Calculated properties

O3PbSn (Amm2, orthorhombic), (001) plane strained biaxially by -3.6%, remaining dimensions unchanged by AM05 → electron band mass 0.27 mₑ
Li3O12TaTe4 (P1, triclinic) by DFT (PBE) → electron band mass 1.53 mₑ
BrFRb2 (P4/mbm, tetragonal), uniaxially strained by +0.5% along [100] by r2SCAN meta-GGA → electron band mass 0.42 mₑ
Pt2S7SeTi2 (Cm, monoclinic) by DFT (PBEsol) (remark: doubtful: the gap is so narrow that the bands may be inverted) → electron band mass 0.38 mₑ
cubic Br3CsPb (Pm-3m, cubic) by DFT (PBE) → electron band mass 0.22 mₑ
Bi2Ge2Te5 (Cm, monoclinic), biaxial ε_∥ = +2%, (100) plane by DFT (PBE) (remark: doubtful: the gap is so narrow that the bands may be inverted) → electron band mass 0.15 mₑ
AlCdClS2 (P2/m, monoclinic), at a pressure of 1.5 GPa by PBEsol+D3(BJ) → electron band mass 0.26 mₑ
HfO8Ti3 (Immm, orthorhombic), uniaxially strained by -0.75% along [010] by r2SCAN meta-GGA (remark: doubtful) → electron band mass 1.11 mₑ
B3NP2 (Imm2, orthorhombic) by DFT-LDA (remark: doubtful) → electron band mass 0.39 mₑ
CdCl2 (R-3m), +3% biaxial strain in the (0001) plane by revPBE+D3(BJ) → electron band mass 0.37 mₑ
CdS2Zn (P-4m2, tetragonal) by r2SCAN meta-GGA → electron band mass 0.17 mₑ
Mg4O8SiSn (F-43m, cubic) by optB88-vdW → electron band mass 0.32 mₑ